Crystal & Functional & Remark & Thermodynamic threshold energy at 0 K [eV] \\
\hline
gas-phase dissociative ionization e⁻ + RhCp(PF3) → RhCp⁺ + PF3 + 2 e⁻ & ωB97M-V//ωB97X-D3(BJ) & not checked against measurements; a ground state's spin is unsure & 8.32 \\
gas-phase dissociative ionization e⁻ + Ir(C5Me5)(CO) → Ir(C5Me5) + CO⁺ + 2 e⁻ & ωB97M-V//ωB97X-D3(BJ) & not checked against measurements; a ground state's spin is unsure & 17.00 \\